{"formula": "InGaAs2", "sg": "P1", "case": "neutral H interstitial, 24-atom cell, from the pure elements", "xc": "DFT-PBEsol", "remark": "doubtful: it includes the strain energy of another functional's geometry", "defect formation enthalpy ΔHf [eV]": 1.2}
{"formula": "BiYNa", "sg": "I4/mmm, no. 139", "case": "magnesium dopant on a bismuth site, with 10% magnesium", "xc": "DFT-PBEsol", "DOS within ~0.4 eV of EF [states/eV per atom]": 0.544}
{"formula": "ordered Mg0.5Hg0.5Se0.75Te0.25", "sg": "P3m1, no. 156", "case": "bismuth dopant on a tellurium site, 1 in every 4 substituted", "xc": "DFT-r2SCAN", "remark": "doubtful: the moment doesn't fit the electron count, so bands are partly filled on this k-mesh", "net μ_spin per cell [μB]": 0.733, "largest single-site spin moment (m_max) [μB]": 0.170}
{"formula": "ordered Cd0.75Hg0.25S0.25Se0.75", "sg": "R3m, no. 160", "xc": "PET-OMat-S+D3(BJ) (machine-learned potential)", "B0 [GPa]": 51}
{"formula": "ordered W0.5Mo0.5O3", "sg": "Pmn21, no. 31", "case": "nanosheet, 1-layer-thick film", "xc": "DFT-PBE", "remark": "doubtful", "electron affinity [eV]": 7.7}
{"formula": "cubic scandium nitride", "case": "(0 0 1) face, t_film = 11.2 Å", "xc": "DFT-r2SCAN", "specific surface energy [J/m2]": 1.4}
{"formula": "YB12", "sg": "Fm-3m", "xc": "DFT-PBE", "remark": "doubtful", "DOS within ~0.4 eV of EF [states/eV per atom]": 0.076}
{"formula": "Ge2N2O", "sg": "Cmc21, no. 36", "case": "(0 1 0) face, t_film = 11.7 Å", "xc": "HSE06@PBE", "calculated direct gap Eg,dir [eV]": 3.008}
{"formula": "Ag3Cu3AlSn", "sg": "Pm", "case": "Pd substituting for Cu (site 1 of 3), 1 in 12", "xc": "DFT-r2SCAN", "DOS within ~0.4 eV of EF [states/eV per atom]": 0.273}
{"formula": "CaKCO3F", "sg": "P-6m2, no. 187", "case": "neutral missing oxygen atom, supercell size: 28 atoms", "xc": "DFT-PBEsol", "calculated widest DOS gap near the Fermi level EF [eV]": 3.186, "calculated gap between the highest occupied and lowest unoccupied levels [eV]": 3.186}
{"formula": "AlIn2GaTe4", "sg": "I222", "xc": "DFT-HSE06", "remark": "doubtful: it includes the strain energy of another functional's geometry", "mixing enthalpy with respect to I-42m In3GaTe4 and I-42m Al3GaTe4 [meV/atom]": 70.89}
{"formula": "Pd2Pt", "sg": "I4/mmm, no. 139", "case": "neutral missing platinum atom, supercell size: 27 atoms", "xc": "DFT-PBE", "average outward movement of the atoms coordinating the defect site [angstrom]": -0.049, "maximum host-atom displacement [angstrom]": 0.065}
{"formula": "Pb4PtRh", "sg": "Cmme, no. 67", "case": "(1 1 0) face, t_film = 10.1 Å", "xc": "DFT-PBE", "DOS within ~0.2 eV of EF [states/eV per atom]": 0.706}
{"formula": "Hf3Zr2N5", "sg": "R-3m", "xc": "optB88-vdW", "DOS within ~0.4 eV of EF [states/eV per atom]": 0.320}
{"formula": "gallium phosphide", "case": "(11-20)-oriented film, ca. 8 Å thick", "xc": "DFT-PBE", "lattice parameter a [angstrom]": 6.394, "b-axis lattice constant [angstrom]": 6.720, "mean distance to the closest neighbouring atom [angstrom]": 2.343, "thickness t measured between outermost atomic centres [angstrom]": 6.189}
{"formula": "AgK2As", "sg": "Cmcm, no. 63", "xc": "PBE+D3(BJ)", "remark": "doubtful: it includes the strain energy of another functional's geometry", "formation energy from the elements [eV atom⁻¹]": -0.4}